DFT results

TiHf2Se4Te2 [Cm, #8], nanosheet, thickness of 2 layers | r2SCAN+rVV10 (remark: doubtful) | work function 5.13 eV
In5Nb2, slab cut parallel to the (100) plane, ~10 Å thick, outermost In replaced by Ga | LDA | work function 4.46 eV
CuGeO3, Li substituting for Cu in a sheet, 1 in 6 | PBEsol | work function 6.50 eV
CuPt2SrSi2, slab cut parallel to the (10-10) plane, thickness: approx. 11 Å, indexing: ordered cell, substitution: Pd for outermost Pt | PBEsol | work function 4.44 eV
W2V [I4/mmm, #139], (001) face, 9.2 Å thick layer | r2SCAN+rVV10+SOC | work function 4.36 eV
Zn4Pt5Zr [P4/mmm, #123], (110) face, 6.1 Å thick layer | LDA | work function 4.57 eV
PtMo [P4/mmm, #123], (101) face, 6.8 Å thick layer | PBEsol | work function 5.24 eV
Ru5Nb3Ti2 [C2/m, #12], (100) face, 12.9 Å thick layer | HSE06 | work function 4.06 eV
ZrMoN2 [P31m], (10-10) surface, 10.6 Å film | PBEsol | work function 3.54 eV
MoTa2O6 [P42/mnm, #136], (001) face, 8.5 Å thick layer | HSE06 (remark: doubtful) | work function 3.50 eV
Th2NSbO [I-4m2, #119], (100) face, 8.0 Å thick layer | LDA | work function 3.09 eV
Zn8Pt2Mn [Immm, #71], (010) face, 10.5 Å thick layer | HISS (remark: not the ground state) | work function 4.39 eV
SnNi [P6/mmm, #191], (10-11) face, 11.4 Å thick layer | PBEsol | work function 4.59 eV
CrSc2C2 [C2/m, #12], (001) face, 5.5 Å thick layer | PBEsol | work function 3.11 eV
Sn6Cu5Au [R-3, #148], (11-20) face, 7.2 Å thick layer | vdW-DF-cx | work function 4.18 eV
Cu8Sb, (110) film, about 11 Å thick, with Au for the outermost Cu | PBEsol | work function 5.45 eV
Rb2TaF2Br4 [C2/m], (110) surface, 5.9 Å film | PBEsol | work function 3.49 eV
Ni2Fe [I41/amd, #141], (001) face, 10.5 Å thick layer | PBEsol | work function 4.88 eV
VP4 (vanadium tetraphosphide), slab cut parallel to the (001) plane, around 8 Å in thickness | BLYP (remark: doubtful: this method may have relaxed the cell to another structure than the given one) | work function 4.84 eV
BiSn2Ag [Cmcm, #63], (001) face, 17.1 Å thick layer | LDA | work function 4.31 eV
BiPdMg2 [P4/mmm, #123], (110) face, 7.0 Å thick layer | PBEsol | work function 3.97 eV
Ga3Y [R-3m, #166], (10-11) face, 10.4 Å thick layer | r2SCAN | work function 3.59 eV
Sn2Pd4MgSr [R-3m, #166], (11-20) face, 11.3 Å thick layer | r2SCAN+D3(BJ)-ATM | work function 3.91 eV
Al3Ag4 [Immm, #71], (100) face, 6.1 Å thick layer | HSE03 | work function 4.11 eV
VGe2 (vanadium digermanide) [P6222, #180], (11-20) face, 6.3 Å thick layer | BEEF-vdW | work function 4.35 eV
AlIn2N3 [P-3m1, #164], (10-10) face, 13.6 Å thick layer | mTASK | work function 4.81 eV
Nb5Ni [Cmmm], (100) surface, 9.1 Å film | r2SCAN | work function 4.35 eV
NiAgAl2 [P4/mmm], (110) surface, 6.1 Å film | PBEsol | work function 4.63 eV
NpRh2Ge2 [I4/mmm], (100) surface, 4.0 Å film | PBEsol | work function 4.13 eV
Mo3Nb2Ti [P4/mmm, #123], (110) face, 4.5 Å thick layer | BEEF-vdW | work function 4.62 eV
AlGaCu [P4/nmm, #129], (100) face, 10.2 Å thick layer | r2SCAN+D3(BJ) (remark: doubtful) | work function 4.57 eV
Zr8La [I4/mmm, #139], (001) face, 4.5 Å thick layer | TASK | work function 3.17 eV